First-principles data

With r2SCAN+rVV10 on rev-vdW-DF2 geometries, we obtain for an ordered monolayer of the sulfonic acid C4H10O3S (R-SO3H → RSO3* + ½ H2, R = butyl) on bare Mo(110) (4.09 molecules per nm², 2 per cell) (remark: this kind of calculation missed its lab check; such changes were mostly too negative) a coating-induced work function change of -3.04 eV.
Calculations on an ordered monolayer of the carboxylic acid C11H5F17O2 (R-COOH → RCOO* + ½ H2, R = 1H,1H,2H,2H-perfluorodecyl) on bare W(110) surface (surface density 2.36 molecules per nm², 1 in each cell) with rev-vdW-DF2 (remark: this kind of calculation missed its lab check; such changes were mostly too negative) yield a coating-induced work function change of -1.37 eV.
With r2SCAN+rVV10 on rev-vdW-DF2 geometries, we obtain for an ordered monolayer of the thiol C10H5F17S (R-SH → RS* + H*, R = 1H,1H,2H,2H-perfluorodecyl, H* on a surface anion) on clean monoclinic HfO2(-111) (surface density 2.29 molecules per nm², 1 in each cell) (remark: this kind of calculation missed its lab check; such changes were mostly too negative) a work function change upon coating (vacuum level shift, no band bending) of -0.36 eV.
Calculations on an ordered monolayer of the carboxylic acid C11H5F17O2 (R-COOH → RCOO* + ½ H2, R = 1H,1H,2H,2H-perfluorodecyl) on bare Ru(0001) surface (surface density 2.27 molecules per nm², 1 in each cell) with BEEF-vdW on rev-vdW-DF2 geometries (remark: this kind of calculation missed its lab check; such changes were mostly too negative) yield a coating-induced work function change of -0.57 eV.
With optB88-vdW on rev-vdW-DF2 geometries, we obtain for an ordered monolayer of the thiol C4H10S (R-SH → RS* + H*, R = butyl, H* on a surface anion) on bare rutile SnO2(110) (surface density 3.11 molecules per nm², 2 in each cell) (remark: this kind of calculation missed its lab check; sensitive to the slab's thickness; such changes were mostly too negative) a work function change upon coating (vacuum level shift, no band bending) of -1.37 eV.
Calculations on an ordered monolayer of the phosphonic acid C12H27O3P (R-PO(OH)2 → RPO3H* + ½ H2, R = dodecyl) on bare Cu(100) surface (surface density 5.26 molecules per nm², 2 in each cell) with r2SCAN+rVV10 on rev-vdW-DF2 geometries (remark: this kind of calculation missed its lab check; such changes were mostly too negative; a proton has passed between the heads, so the equation gives their average form) yield a coating-induced work function change of -0.86 eV.
With r2SCAN+rVV10 on rev-vdW-DF2 geometries, we obtain for an ordered monolayer of the thiol C12H10S (R-SH → RS* + ½ H2, R = biphenyl-4-yl) on bare Au(111) surface (surface density 3.43 molecules per nm², 1 in each cell) (remark: this kind of calculation missed its lab check; without the metal adatoms that real thiolates bind; such changes were mostly too negative; without the herringbone reconstruction) a coating-induced work function change of -1.12 eV.
Calculations on an ordered monolayer of the alcohol C12H26O (R-OH → RO* + H*, R = dodecyl, H* on a surface anion) on bare monoclinic ZrO2(-111) (4.51 molecules per nm², 2 per cell) with r2SCAN+rVV10 on rev-vdW-DF2 geometries (remark: this kind of calculation missed its lab check; such changes were mostly too negative; protons moved, so the layer isn't quite the equation's product) yield a work function change upon coating (vacuum level shift, no band bending) of -1.43 eV.
Calculations on an ordered monolayer of the thiol C4H10S (R-SH → RS* + H*, R = butyl, H* on a surface anion) on clean monoclinic WO3(001) (surface density 1.84 molecules per nm², 1 in each cell) with rev-vdW-DF2 (remark: this kind of calculation missed its lab check; such changes were mostly too negative; protons moved, so the layer isn't quite the equation's product) yield a work function change upon coating (vacuum level shift, no band bending) of -1.34 eV.
With BEEF-vdW on rev-vdW-DF2 geometries, we obtain for an ordered monolayer of the phosphonic acid C18H39O3P (R-PO(OH)2 → RPO3H* + H*, R = octadecyl, H* on a surface anion) on clean Cu2O(111) (surface density 3.23 molecules per nm², 1 in each cell) (remark: this kind of calculation missed its lab check; such changes were mostly too negative; a non-stoichiometric surface may be more stable; includes a rearrangement of the surface) a work function change upon coating (vacuum level shift, no band bending) of -0.76 eV.
With optB88-vdW on rev-vdW-DF2 geometries, we obtain for an ordered monolayer of the phosphonic acid C18H39O3P (R-PO(OH)2 → RPO3* + H2, R = octadecyl) on clean TiN(100) (surface density 4.48 molecules per nm², 2 in each cell) (remark: this kind of calculation missed its lab check; such changes were mostly too negative; noisy by about 0.05 eV; includes a rearrangement of the surface) a coating-induced work function change of 0.65 eV.
Calculations on an ordered monolayer of the sulfonic acid C8H18O3S (R-SO3H → RSO3* + H*, R = octyl, H* on a surface anion) on bare (101) surface of anatase TiO2 (surface density 3.45 molecules per nm², 2 in each cell) with rev-vdW-DF2 (remark: this kind of calculation missed its lab check; such changes were mostly too negative) yield a work function change upon coating (vacuum level shift, no band bending) of -0.85 eV.
Calculations on an ordered monolayer of the carboxylic acid C19H38O2 (R-COOH → RCOO* + H*, R = octadecyl, H* on a surface anion) on bare α-Al2O3(0001) slab (surface density 3.41 molecules per nm², 2 in each cell) with BEEF-vdW on rev-vdW-DF2 geometries (remark: this kind of calculation missed its lab check; such changes were mostly too negative) yield a work function change upon coating (vacuum level shift, no band bending) of -0.68 eV.
With BEEF-vdW on rev-vdW-DF2 geometries, we obtain for an ordered monolayer of the alkyne C14H26 (Si-H* + R-C≡CH → Si-CH=CHR*, R = dodecyl) on H/Si(111) (1 ML, on-top sites) (surface density 5.21 molecules per nm², 2 in each cell) (remark: this kind of calculation missed its lab check; such changes were mostly too negative) a work function change upon coating (vacuum level shift, no band bending) of -1.15 eV.
With rev-vdW-DF2, we obtain for an ordered monolayer of the alcohol C4H10O (R-OH → RO* + ½ H2, R = butyl) on bare Co(0001) surface (surface density 3.81 molecules per nm², 1 in each cell) (remark: this kind of calculation missed its lab check; such changes were mostly too negative) a coating-induced work function change of -1.86 eV.
With r2SCAN+rVV10 on rev-vdW-DF2 geometries, we obtain for an ordered monolayer of the thiol C12H10S (R-SH → RS* + ½ H2, R = biphenyl-4-yl) on bare Ag(111) surface (surface density 3.47 molecules per nm², 1 in each cell) (remark: this kind of calculation missed its lab check; without the metal adatoms that real thiolates bind; such changes were mostly too negative) a coating-induced work function change of -0.36 eV.
Calculations on an ordered monolayer of the thiol C8H18S (R-SH → RS* + H*, R = octyl, H* on a surface anion) on clean GaN(10-10) (surface density 3.04 molecules per nm², 1 in each cell) with rev-vdW-DF2 (remark: this kind of calculation missed its lab check; such changes were mostly too negative) yield a work function change upon coating (vacuum level shift, no band bending) of -0.24 eV.
With r2SCAN+rVV10 on rev-vdW-DF2 geometries, we obtain for an ordered monolayer of the aminosilane C10H17NSi (O-H* + R-SiMe2(NMe2) → O-SiMe2R* + HNMe2, R = phenyl) on β-Si3N4(0001) (6.0 OH/nm², 6.0 NH/nm²) (surface density 2 molecules per nm², 1 in each cell) (remark: this kind of calculation missed its lab check; such changes were mostly too negative) a work function change upon coating (vacuum level shift, no band bending) of -1.11 eV.